Calculated properties

r2SCAN+rVV10 predicts that Sb2Te3 in R-3m (tetradymite structure, in tension along [0001], other stresses relaxed) has a volume strain εV in tension at ε = 12.5% of 10.2 % and a volume strain εV in tension at ε = 15% of 12.7 %.